Task: estimate the DFT (LDA) result for a neutral Si vacancy (site 2 of 2) in GeSi5N8 (I-4) (28-atom cell, from the pure elements) (remark: doubtful: it includes the strain energy of another functional's geometry).
Answer: E_form 11.03 eV

Task: estimate the PBE+D3 result for neutral interstitial Ga (Ga_i) in Ga2STe (P-6m2) (under +1.5% of biaxial strain in the (0001) plane (on the ordered crystal's own axes), 32-atom cell, from the pure elements) (remark: doubtful: it includes the strain energy of another functional's geometry).
Answer: E_form 1.24 eV

Task: estimate the DFT-PBEsol result for a neutral Sb vacancy (VSb) in pyrargyrite silver thioantimonite (28-atom cell, from the pure elements) (remark: doubtful: it includes the strain energy of another functional's geometry).
Answer: E_form 3.02 eV

Q: What does vdW-DF give for a neutral Si vacancy in Mo2SiGe3 (Pmc21) (24-atom cell, from the pure elements) (remark: doubtful: it includes the strain energy of another functional's geometry)?
A: The E_form is 1.75 eV.

Q: What does PET-OMat-S (machine-learned potential) give for a neutral W vacancy (VW) in 2H-tungsten diselenide (P63/mmc) (24-atom cell, Se-rich) (remark: doubtful: it includes the strain energy of another functional's geometry)?
A: The E_form is 2.59 eV.

Q: What does SevenNet-l3i5 (machine-learned potential) give for a neutral Al-on-Ga antisite (AlGa) in AlAs3BGa (P3m1) (24-atom cell, from the pure elements)?
A: The E_form is -0.34 eV.

Task: estimate the SevenNet-0 (machine-learned potential) result for a neutral Bi vacancy (VBi) in BiCuOSe (P4/nmm) (32-atom cell, from the pure elements).
Answer: E_form 0.74 eV

Q: What does MACE-MPA-0 (machine-learned potential) give for a neutral Na vacancy (site 1 of 2) in β-NaS (P63/mmc) (under +1% of biaxial strain in the (0001) plane, 32-atom cell, Na-rich)?
A: The E_form is 2.01 eV.